First-principles data

Task: estimate the LDA (CP2K, on a learned potential's structure) result for the Ru(10-11) GB.
Answer: resistance-area product 0.2699 fΩ m²

Q: What does LDA (SIESTA, on a learned potential's structure, single-ζ) give for the Ru (20-23) grain boundary with S at interstitial site 1?
A: The resistance-area product is 0.6495 fΩ m².

Q: What does r2SCAN (CP2K, on a learned potential's structure) give for a Σ13(510) grain boundary in Cu with a vacancy at the loose site and substitutional S at the tight site?
A: The resistance-area product is 0.5271 fΩ m².

Task: estimate the LDA (SIESTA, on a learned potential's structure, basis: double-ζ polarised, mesh ang: 32, reach ang: 12, transmission mesh ang: 130) result for the Mo Σ3(110) twist GB with one substitutional S at the open site and another at the compressed site.
Answer: resistance-area product 0.8849 fΩ m²

Q: What does r2SCAN (our DFT code, on a learned potential's structure) give for the Cu Σ3(112) grain boundary?
A: The resistance-area product is 0.1044 fΩ m².

Task: estimate the LDA (CP2K, on a learned potential's structure) result for a 2-fold supercell of the molybdenum Σ3(112) grain boundary containing an open-site vacancy.
Answer: resistance-area product 0.87 fΩ m²